Crystal, Space group, Case, Method, Result, experiment
ZnCrFeO₄ spinel, Imma, -, PBE+U, unit-cell edge length a 6.005 angstrom; b-axis length 6.030 angstrom; c-axis length 8.493 angstrom, -
Hg₄S₂SeTe, P3m1, ε_biax = -1% in the (112̄0) plane, GGA-PBE, unit-cell edge length a 4.383 angstrom; c-axis length 28.64 angstrom; density 7.402 g/cm^3; nearest-neighbor distance averaged over all atoms 2.644 angstrom; shortest S–neighbor distance in the first coordination shell 2.570 angstrom; longest S bond length in the first coordination shell 2.660 angstrom, -
L12 Fe₃Ni, -, ε_biax = -1.2% in the (111) plane, GGA-PBEsol, unit-cell edge length a 3.460 angstrom; density 9.073 g/cm^3; nearest-neighbor distance averaged over all atoms 2.434 angstrom; shortest Fe–neighbor distance in the first coordination shell 2.434 angstrom; longest Fe bond length in the first coordination shell 2.459 angstrom; strain perpendicular to the (111) plane 0.356 %, -
ZrTaNb4N6, P3m1, +1.5% biaxial strain in the (0001) plane, GGA-PBEsol, unit-cell edge length a 3.025 angstrom; c-axis length 16.43 angstrom; density 9.282 g/cm^3; nearest-neighbor distance averaged over all atoms 2.205 angstrom; shortest Nb–neighbor distance in the first coordination shell 2.181 angstrom; longest Nb bond length in the first coordination shell 2.234 angstrom, -
rhombohedral elemental antimony, R3̄m, ε_biax = -2% in the (0001) plane, GGA-PBEsol, unit-cell edge length a 4.240 angstrom; c-axis length 11.30 angstrom; density 6.898 g/cm^3; nearest-neighbor distance averaged over all atoms 2.916 angstrom; shortest Sb–neighbor distance in the first coordination shell 2.916 angstrom; longest Sb bond length in the first coordination shell 3.279 angstrom, "unstrained Sb (hexagonal, R-3m): density = 6.69 g/cm³ (293 K); unstrained Sb (trigonal, R-3m): a = 4.307, c = 11.273 Å"
GeSi₃C₃Sn, P3m1, -, GGA-PBEsol, unit-cell edge length a 3.353 angstrom; c-axis length 11.42 angstrom; density 4.657 g/cm^3; nearest-neighbor distance averaged over all atoms 1.959 angstrom; shortest Si–neighbor distance in the first coordination shell 1.873 angstrom; longest Si bond length in the first coordination shell 2.017 angstrom, -
CuZr2, I4/mmm, -, GGA-PBE, unit-cell edge length a 3.234 angstrom; c-axis length 11.19 angstrom; density 6.981 g/cm^3; nearest-neighbor distance averaged over all atoms 2.865 angstrom, "a = 3.22, c = 11.183 Å (C11b)"
CoAuIn₂Al₂, R3̄m, -, GGA-PBE, unit-cell edge length a 4.214 angstrom; c-axis length 23.44 angstrom; density 7.457 g/cm^3; nearest-neighbor distance averaged over all atoms 2.554 angstrom, -
tetragonal bismuth(III) oxyiodide, P4/nmm, -, PBE+D3(BJ), unit-cell edge length a 4.001 angstrom; c-axis length 9.119 angstrom; density 8.005 g/cm^3; nearest-neighbor distance averaged over all atoms 2.692 angstrom; shortest I–neighbor distance in the first coordination shell 3.369 angstrom; longest I bond length in the first coordination shell 4.306 angstrom, "a = 3.984, c = 9.128 Å (tetragonal), density = 8.01 g/cm³ (tetragonal)"
Y3Si6N11, P4bm, at 3 GPa, GGA-PBE, unit-cell edge length a 9.893 angstrom; c-axis length 4.852 angstrom; density 4.121 g/cm^3; nearest-neighbor distance averaged over all atoms 1.815 angstrom; shortest N–neighbor distance in the first coordination shell 1.677 angstrom; longest N bond length in the first coordination shell 1.755 angstrom, -
Heusler Co₂NiGe, Fm3̄m, -, GGA-PBEsol, unit-cell edge length a 5.605 angstrom; density 9.399 g/cm^3; nearest-neighbor distance averaged over all atoms 2.427 angstrom, -
WMo, Cmmm, ε_biax = -2% in the (100) plane, GGA-PBE, unit-cell edge length a 3.222 angstrom; b-axis length 4.396 angstrom; c-axis length 13.20 angstrom; density 14.91 g/cm^3; nearest-neighbor distance averaged over all atoms 2.720 angstrom; shortest Mo–neighbor distance in the first coordination shell 2.714 angstrom, -
Fe4PtNi3, C2/m, -, GGA-PBEsol, unit-cell edge length a 8.817 angstrom; b-axis length 5.053 angstrom; c-axis length 4.397 angstrom; density 10.74 g/cm^3; nearest-neighbor distance averaged over all atoms 2.487 angstrom; conventional-cell β 110.2 °, -
ZrMoN₂, R3̄m, -, GGA-PBEsol, unit-cell edge length a 3.164 angstrom; c-axis length 14.91 angstrom; density 8.292 g/cm^3; nearest-neighbor distance averaged over all atoms 2.203 angstrom, -
PbGe₅, C2/m, -, GGA-PBE, unit-cell edge length a 15.83 angstrom; b-axis length 4.133 angstrom; c-axis length 10.19 angstrom; density 5.903 g/cm^3; nearest-neighbor distance averaged over all atoms 2.544 angstrom; conventional-cell β 105.7 °, -
TaW2N3, P-6m2, -1% biaxial strain in the (0001) plane, GGA-PBE, unit-cell edge length a 2.870 angstrom; c-axis length 8.726 angstrom; density 15.76 g/cm^3; nearest-neighbor distance averaged over all atoms 2.201 angstrom; shortest Ta–neighbor distance in the first coordination shell 2.219 angstrom; longest Ta bond length in the first coordination shell 2.219 angstrom, -
Ge₅SiP₆, -, two-dimensional structure, GGA-PBEsol, unit-cell edge length a 3.595 angstrom; b-axis length 21.06 angstrom; nearest-neighbor distance averaged over all atoms 2.327 angstrom; out-of-plane distance between the outermost atoms 4.877 angstrom; shortest P–neighbor distance in the first coordination shell 2.254 angstrom; longest P bond length in the first coordination shell 2.374 angstrom, -
Sn₂MgO₃, P4/nmm, ε_biax = -1.5% in the (001) plane, rev-vdW-DF2, unit-cell edge length a 3.857 angstrom; c-axis length 13.99 angstrom; density 4.942 g/cm^3; nearest-neighbor distance averaged over all atoms 2.148 angstrom; shortest Mg–neighbor distance in the first coordination shell 1.943 angstrom; longest Mg bond length in the first coordination shell 1.943 angstrom, -
HfZrC₂, P4/mmm, uniaxial [001] strain of +1%, GGA-PBE, unit-cell edge length a 3.304 angstrom; c-axis length 4.726 angstrom; density 9.452 g/cm^3; nearest-neighbor distance averaged over all atoms 2.336 angstrom; shortest Hf–neighbor distance in the first coordination shell 2.336 angstrom; longest Hf bond length in the first coordination shell 2.363 angstrom, -
SnBi₂Se₂S, Imm2, uniaxial [010] strain of +0.5%, GGA-PBE, unit-cell edge length a 4.604 angstrom; b-axis length 6.105 angstrom; c-axis length 11.76 angstrom; density 7.303 g/cm^3; nearest-neighbor distance averaged over all atoms 2.982 angstrom; shortest Sn–neighbor distance in the first coordination shell 2.968 angstrom, -
Zr₇Ni₆B₈, P6/m, -, GGA-PBE, unit-cell edge length a 9.233 angstrom; c-axis length 3.437 angstrom, -
trizinc diantimonide, Pn3̄m, -, r²SCAN, unit-cell edge length a 6.280 angstrom; density 5.896 g/cm^3; nearest-neighbor distance averaged over all atoms 2.719 angstrom, Zn3Sb2 (orthorhombic): density = 6.33 g/cm³
Ti₃NiSi₄, Pmc2₁, ε_biax = +1% in the (001) plane, GGA-PBE, unit-cell edge length a 3.683 angstrom; b-axis length 9.712 angstrom; c-axis length 6.479 angstrom; density 4.508 g/cm^3; nearest-neighbor distance averaged over all atoms 2.450 angstrom; shortest Si–neighbor distance in the first coordination shell 2.393 angstrom, -
Ru₂PtNi, P4mm, ε_biax = +2.4% in the (001) plane, GGA-PBE, unit-cell edge length a 2.761 angstrom; c-axis length 7.271 angstrom; density 13.65 g/cm^3; nearest-neighbor distance averaged over all atoms 2.627 angstrom; shortest Ni–neighbor distance in the first coordination shell 2.619 angstrom; longest Ni bond length in the first coordination shell 2.761 angstrom, -